Q: What does r2SCAN (on a learned potential's structures, which DFT didn't relax again where its forces were small, with any size correction from that potential's own relaxations) give for Na4WO5 (#15) (ion: Na, by: vacancy, directions: 1)?
A: The sodium vacancy migration energy is 0.63 eV.

Q: What does r2SCAN+rVV10 (on a learned potential's structures, which DFT didn't relax again where its forces were small, with any size correction from that potential's own relaxations) give for Na3InCl6 (#163)?
A: The sodium vacancy migration energy is 0.50 eV.

Q: What does r2SCAN (on a learned potential's structures, which DFT didn't relax again where its forces were small, with any size correction from that potential's own relaxations) give for Na2NiO2 (#71) (ion: Na, by: vacancy, directions: 1)?
A: The sodium vacancy migration energy is 0.07 eV.

Task: estimate the r2SCAN (on a learned potential's structures, which DFT didn't relax again where its forces were small, with any size correction from that potential's own relaxations) result for Na3O(NO2) (P-421m).
Answer: sodium vacancy migration energy 0.43 eV